Calculated properties

| Crystal | Space group | System | Functional | Remark | Result | measured |
|---|---|---|---|---|---|---|
| WMoSSe3 | P3m1 | Br substituting for Se (site 6 of 6), 1 in 18 | rev-vdW-DF2 | - | lattice constant a 3.263 Å; lattice constant c 25.78 Å; mean distance from the doped site to its 3 nearest neighbours 2.650 Å; change in volume per atom -0.292 % | - |
| C11b MoSi2 | - | - | DFT-PBE | - | lattice constant a 3.219 Å; lattice constant c 7.880 Å | a = 3.2, c = 7.88 Å (tetragonal) |
| rhombohedral HgZn4SeS2Te2 | R3m | - | DFT-PBEsol | doubtful: the k-mesh, or the interpolation on it, may be too coarse | lattice constant a 4.124 Å; lattice constant c 50.16 Å; density 5.802 g/cm³; mean distance to the nearest neighbour 2.447 Å; mean distance from Se to its 4 nearest neighbours 2.479 Å; mean distance from S to its 4 nearest neighbours 2.416 Å | - |
| tetragonal RuPt | P4/mmm | palladium incorporated on the platinum sublattice, -1.6% equibiaxial strain parallel to (001), Pd doping level 12.5% | DFT-PBEsol | - | lattice constant a 2.656 Å | - |
| tetragonal Na2Mn2PAs | P4mm | oxygen incorporated on the phosphorus sublattice, 1/4 substitution | DFT-PBEsol | - | lattice constant a 3.695 Å; lattice constant c 7.484 Å; mean distance from the doped site to its 4 nearest neighbours 1.957 Å; change in volume per atom 1.136 % | - |
| GeSi2N4 | Pm | O substituting for N (site 5 of 8), 1 in 16 | DFT-PBEsol | - | lattice constant a 7.754 Å; lattice constant b 2.991 Å; lattice constant c 7.785 Å; mean distance from the doped site to its 3 nearest neighbours 1.827 Å; change in volume per atom 1.337 % | - |
| Mo4Cr4CN7 | P3m1 | Cu substituting for Cr (site 3 of 4), 25% Cu | DFT-PBE | doubtful | lattice constant a 2.810 Å; lattice constant c 21.91 Å; mean distance from the doped site to its 6 nearest neighbours 2.303 Å; change in volume per atom 2.809 % | - |
| trigonal InGaS2 | P-3m1 | - | PBE+D3(BJ) | - | lattice constant a 3.723 Å; lattice constant c 15.87 Å; density 4.334 g/cm³; mean distance to the nearest neighbour 2.442 Å; mean spacing of the layers 7.936 Å | - |